DFT results

According to HSE, the (101) surface of NiAuSn4 [P4/mmm] (7.4 Å film) has a DOS within ~0.2 eV of EF of 0.331 states/eV per atom.
According to HSE, a (11-20)-oriented rhombohedral As₂In₅N₂Sb surface [R3m] (d_slab = 6.0 Å) has a calculated band gap Eg of 0.62 eV.
According to GGA-PBEsol, Fe2Pd6Ag [C2/m] has a magnetization M of 0.87 μB/atom.
At the r²SCAN0 level, barium substituting for cesium in tetragonal AgCs₂F₅ [P4/mmm] (25% Ba doping) (remark: doubtful: the moment doesn't fit the electron count, so bands are partly filled on this k-mesh) shows a calculated widest gap in the density of states around EF of 3.509 eV, a calculated energy gap between occupied and unoccupied states of 0.000 eV, a net spin magnetic moment per cell of 2 μ_B and a largest atomic spin magnetic moment of 0.571 μ_B.